{"formula": "Sn4Cd2STe5", "sg": "No. 156", "case": "in the unit cell of Sn4Ge2STe5", "xc": "DFT-r2SCAN", "density of states within about 0.4 eV of the Fermi level [states/eV per atom]": 0.145}
{"formula": "titanium(III) oxyfluoride", "sg": "No. 92", "xc": "WC", "density of states within about 0.4 eV of the Fermi level [states/eV per atom]": 0.581, "spin polarisation near the Fermi level [%]": 78.46, "largest spin moment on one atom [μB]": 0.940}
{"formula": "Nb2CN", "sg": "No. 164", "case": "(10-10) biaxial strain, ε = +0.75%", "xc": "DFT-r2SCAN", "density of states within about 0.4 eV of the Fermi level [states/eV per atom]": 0.381, "energy relative to the unstrained cell [meV/atom]": 2.347, "mean in-plane stress, positive in tension [GPa]": 4.778}
{"formula": "TiRhP", "sg": "No. 62", "case": "in the unit cell of ZrRhP", "xc": "DFT-r2SCAN", "density of states within about 0.4 eV of the Fermi level [states/eV per atom]": 0.435}